wurtzite GaN (P63mc), Li on Ga's site next to interstitial Be, charge +1, spin 1/2, about Cs symmetry, nucleus: Ga with 4 N at 1.94 to 1.95 Å, 3.49 Å from the atom with the most spin | HSE06 hybrid DFT | quadrupole coupling eQVzz/h of ⁶⁹Ga: -2.38 MHz | field-gradient asymmetry η: 0.62 | net spin on the atom (in its Voronoi cell): -0.002 electrons | net s spin on the atom (in its PAW sphere): -0.001 electrons | net p spin on the atom (in its PAW sphere): -0.001 electrons | net d spin on the atom (in its PAW sphere): 0.001 electrons
β-Ga2O3 (C2/m), Li on Ga's site next to interstitial Li, charge 0, spin 1/2, on the Ga site with 4 O at a mean 1.84 Å, about C1 symmetry, nucleus: Ga with 4 O at 1.82 to 1.87 Å, 3.26 Å from the atom with the most spin | HSE06 hybrid DFT (remark: a lower, rearranged state exists; the sign means little, as η is near 1) | quadrupole coupling eQVzz/h of ⁶⁹Ga: 16.1 MHz | field-gradient asymmetry η: 0.92
GaInO$_4$Zn (P2/m, #10), Tc dopant on a Ga site, Ga and Zn ordered in rows, charge 0, spin 2, about Cs symmetry, nucleus: Ga with 5 O at 1.84 to 2.23 Å, 3.41 Å from the atom with the most spin, mean of 2 alike | DD-PBE0 on HSE06 geometries | quadrupole coupling eQVzz/h of ⁶⁹Ga: 16.4 MHz | net spin on the atom (in its Voronoi cell): 0.012 electrons
rocksalt magnesia, (V(Mg)–Ga(Mg)) defect complex, charge +2, spin 3/2, about C2v symmetry, nucleus: Ga with 6 O at 1.97 to 2.10 Å, part of the defect, 3.58 Å from the atom with the most spin | HSE06 hybrid DFT | quadrupole coupling eQVzz/h of ⁶⁹Ga: -6.13 MHz | field-gradient asymmetry η: 0.47 | net spin on the atom (in its Voronoi cell): -0.001 electrons
4H-SiC (P63mc), B on C's site next to Ga on Si's site, 4H polytype, charge -1, spin 1/2, on the hexagonal site of Si and the quasi-cubic site of C, about Cs symmetry, nucleus: Ga with 3 C at 1.98 Å and 1 B at 2.12 Å, part of the defect, 2.12 Å from the atom with the most spin | HSE06 hybrid DFT | quadrupole coupling eQVzz/h of ⁶⁹Ga: 37.3 MHz | field-gradient asymmetry η: 0.04 | net spin on the atom (in its Voronoi cell): 0.150 electrons | net s spin on the atom (in its PAW sphere): 0.008 electrons | net p spin on the atom (in its PAW sphere): 0.122 electrons | net d spin on the atom (in its PAW sphere): 0.016 electrons
low quartz (silicon dioxide), (Ge(Si)–Ga(Si)) defect complex, charge 0, spin 1/2, about C1 symmetry, nucleus: Ga with 4 O at 1.75 to 2.01 Å, part of the defect, 2.01 Å from the atom with the most spin | DD-PBE0 on HSE06 geometries (remark: HSE06, which gave the structure, may spread the hole too far) | quadrupole coupling eQVzz/h of ⁶⁹Ga: 70.5 MHz | net spin on the atom (in its Voronoi cell): -0.006 electrons